Simulation summary

Q: What does r2SCAN give for PdNi₃Ca₂Sb₄ (P-4m2, no. 115)?
A: The plasma energy is 4.01 eV, the rms band velocity at the Fermi level is 4.91 ×10⁵ m/s, the product of resistivity and mean free path is 16.4 ×10⁻¹⁶ Ω m², the lowest free-carrier plasma energy is 3.54 eV, the max. plasma freq. is 4.23 eV and the ρλ product along the best axis is 14.6 ×10⁻¹⁶ Ω m².